Computed values

Crystal & Space group & Case & Functional & Remark & Result \\
\hline
MoCl3 & Pm-3m & under an applied pressure of 1.5 GPa & PBEsol & doubtful & extinction coefficient at 193 nm 1.058 \\
Cd2SnS3 & P-3m1 & - & PET-MAD-S 1.6 (machine-learned potential) & - & bulk modulus 69 GPa \\